First-principles data

With GFN1-xTB (tight binding), we obtain for W3ReS2Se6 in Pm, no. 6 ((001) biaxial strain, ε = +0.5%) a volume of 18 Å³ per atom.
Calculations on SnGeCO in R3m, no. 160 with DFT-PBE yield a volume of 15 Å³ per atom.
Calculations on ScAl2As3 in P-6m2, no. 187 with DFT-PBE yield a volume of 19 Å³ per atom.
Calculations on ordered ZnSe0.5S0.5 in P-4m2, no. 115 ((001) biaxial strain, ε = +2%) with DFT-PBE yield a volume of 22 Å³ per atom.
With DFT-PBEsol, we obtain for ordered Hf0.25Zr0.75O2 in P-4m2, no. 115 ((001) biaxial strain, ε = -2.4%) a volume of 11 Å³ per atom.
With DFT-PBEsol, we obtain for CdTiN2 in R-3m, no. 166 ((0001) biaxial strain, ε = +1.6%) a volume of 11 Å³ per atom.
With PET-OMat-S (machine-learned potential), we obtain for ordered Al0.75Ga0.25N in Pm-3m, no. 221 (at 16 GPa) a volume of 8 Å³ per atom.
Calculations on ordered Hf0.6Zr0.4N in Immm, no. 71 (-3% [010] uniaxial strain) with DFT-PBEsol yield a volume of 11 Å³ per atom.